Compound; Space group; System; Method; Result
MnFe5PtCo; Amm2; at 5 GPa; GGA-PBEsol; "lattice constant a 2.817 Å; b-axis lattice constant 8.096 Å; length of lattice vector c 8.087 Å; theoretical density 10.59 g/cm³; mean nearest-neighbour distance 2.421 Å; smallest first-neighbour distance of manganese 2.398 Å"
KSmTe2; R-3m, no. 166; -; MS-PBEl; magnetic moment per atom 1.25 μB per atom